First-principles data

compound & system & theory & remark & result \\
\hline
clean (010) face of beta-Ga$_2$O$_3$ & etch step SOCl2(g) → Cl (on 2 Ga) + SOCl (on 1 Ga and 1 O) (SOCl2 breaking its S-Cl bond), 1.37 nm² cell & r2SCAN+rVV10 & not checked against measurements; the surface is metastable, as it has a lower form & forward barrier from the adsorbed state 0.02 eV; ΔE‡ measured from the separated reactants -1.34 eV; back-reaction barrier 1.84 eV \\
borophosphosilicate glass (BPSG) with 3 B and 2 P atoms per 14 Si atoms (Si$_{28}$B$_6$P$_4$O$_{75}$ cell) & reaction P=O + HCl → P(Cl)-OH of one molecule with one P=O bond, at the bond with the lowest transition state found & rev-vdW-DF2 on r2SCAN+rVV10 geometries & barely checked against measurements; the glass is a bond-switching model; probably about 0.2 eV too low, to judge by coupled cluster on molecules; the molecule may have easier ways to react & ΔE‡ relative to the molecule's lowest minimum beside the bond 1.02 eV \\
Ge(111) capped by a monolayer of H, one on each topmost Ge & etch step (*Ge)SiH2(OH) + H(g) → *Ge• + SiH3(OH)(g) (H• breaking the last Si-Ge back bond, from the Si side), 1.25 nm² cell & r2SCAN+rVV10 & this method missed its lab check on barriers; no saddle was found; semilocal DFT tends to lower or remove radicals' barriers & E$_{TS}$ − E$_{IS}$ 0.00 eV; E$_a$,overall (largest rise from any state to a later one, incl. desorption) 0.25 eV \\
otherwise adsorbate-free InN(11$\bar{2}$0) surface & reaction NH3(g) + Cl* → NH2* + HCl(g) (exchange with a surface group; the molecule's H atom bonds to the surface group's Cl atom, and the rest of the molecule stays on the surface) at a surface In atom, a neighbouring N bears H, 1.40 nm² cell & ωB97M-V//r2SCAN+rVV10 & not checked against measurements; no saddle was found; the reference surface relaxed to a lower form; the surface rearranged as it relaxed & E$_a$ (relative to the adsorbed state) 3.14 eV \\
α-cristobalite SiO$_2$(101) with a single-silanol density of 4.9 nm⁻² & reaction Ge-O-H* + InMe3 → Ge-O-InMe2* + CH4 (next cycle's ligand exchange; following O-H* + GeCl4 → O-GeCl3* + HCl and then O-GeCl3* + H2O → O-GeCl2(OH)* + HCl and then O-GeCl2(OH)* + H2O → O-GeCl(OH)2* + HCl and then O-GeCl(OH)2* + H2O → O-Ge(OH)3* + HCl; the grafted Ge is bonded to one O of the surface), 1.63 nm² cell & HSE06-D3(BJ)//r2SCAN+rVV10 & r2SCAN+rVV10 missed its lab check on barriers & forward barrier from the adsorbed state 0.70 eV; E(TS) − E(separated reactants) -0.20 eV; backward activation energy from the adsorbed product complex 1.51 eV; overall ΔE‡ including the desorption step (greatest rise from any state to any that follows it) 0.70 eV \\
fluorine-passivated Si$_{0.5}$Ge$_{0.5}$(100)-2×1 surface with a single F bonded to every dimer atom & etch step (*Ge)(*Si)(*SiF)GeF + HF(g) → (*Ge)(*SiF)GeF2 + *SiH (HF breaking the Ge-Si back bond), at the Ge that starts bonded to F at 1.75, Si at 2.40, Si at 2.47 and Ge at 2.44 Å, whose 2.40 Å bond breaks, 1.22 nm² cell & r2SCAN+rVV10 & this method missed its lab check on barriers; one random arrangement of the alloy & forward barrier from the adsorbed state 1.83 eV; ΔE‡ measured from the separated reactants 1.23 eV; back-reaction barrier 1.28 eV \\
bixbyite In$_2$O$_3$(111) ALD starting surface with 3.4 bridging hydroxyls (OH) per nm² & reaction O-H* + InMe2(dmp) → O-InMe2* + NMe2Pr (first ligand exchange; dmp = 3-dimethylaminopropyl), 1.78 nm² cell & rev-vdW-DF2//r2SCAN+rVV10 & r2SCAN+rVV10 missed its lab check on barriers; a higher saddle may lie on the way & E$_a$ (relative to the adsorbed state) 0.82 eV; apparent barrier referenced to separated reactants -0.08 eV; backward barrier from the adsorbed products 1.31 eV \\
β-Si$_3$N$_4$(0001) functionalized with 6.0 NH$_2$ and 6.0 NH per square nanometer & reaction N-H* + Ti(OEt)4 → N-Ti(OEt)3* + EtOH (first ligand exchange), 1.50 nm² cell & rev-vdW-DF2//r2SCAN+rVV10 & r2SCAN+rVV10 missed its lab check on barriers & forward barrier from the adsorbed state 0.63 eV; E(TS) − E(separated reactants) -0.26 eV; backward activation energy from the adsorbed product complex 0.15 eV; overall ΔE‡ including the desorption step (greatest rise from any state to any that follows it) 1.04 eV \\
4H-SiC(11$\bar{2}$0) surface covered with H atoms & reaction Al(CH3)3(g) + H* → Al(CH3)2* + CH4(g) (exchange with a surface group; the two bonds swap partners) at a surface Si atom, 1.07 nm² cell & HSE06-D3(BJ)//r2SCAN+rVV10 & not checked against measurements & forward barrier from the adsorbed state 1.66 eV; E(TS) − E(separated reactants) 0.89 eV; backward activation energy from the adsorbed product complex 1.47 eV; overall ΔE‡ including the desorption step (greatest rise from any state to any that follows it) 1.66 eV \\
clean GaAs(110) surface & reaction Al(CH3)3(g) → Al(CH3)2* + CH3* (dissociative adsorption; Al(CH3)2 goes to the Ga atom and CH3 to the As atom) at two top atoms that face each other across a trough (bare Ga and bare As), 1.35 nm² cell & RPBE//r2SCAN+rVV10 & r2SCAN+rVV10 missed its lab check on barriers & E$_a$ (relative to the adsorbed state) 2.04 eV; apparent barrier referenced to separated reactants 2.04 eV; reverse barrier height E$_b$,rev 1.08 eV \\
TiSi$_2$O$_6$ with an amorphous structure & reaction Si-O + H2O → Si-OH + H-O of one molecule with one Si-O bond, at one 1.61 Å bond picked as typical, with the attacked Si bonded to 4 O, and the leaving O to 2 Si at an angle of 134° to the bond & PBE0-D3(BJ) on r2SCAN+rVV10 geometries & barely checked against measurements; a learned potential made the glass; other bonds change too; probably about 0.2 eV too low, to judge by coupled cluster on molecules; the search is unsure in glasses with a metal; includes the molecule's move from another atom, where it may react more easily; the attacked bond doesn't fully break & ΔE‡ relative to the molecule's lowest minimum beside the bond 2.16 eV \\
bare InP(110) & reaction H2 → H* + H* (dissociative adsorption), 1.47 nm² cell & rev-vdW-DF2//r2SCAN+rVV10 & r2SCAN+rVV10 missed its lab check on barriers & E$_a$ (relative to the adsorbed state) 1.48 eV; apparent barrier referenced to separated reactants 1.41 eV; reverse barrier height E$_b$,rev 1.16 eV; energetic span δE, max(E$_j$ − E$_i$) with state j after state i 1.48 eV \\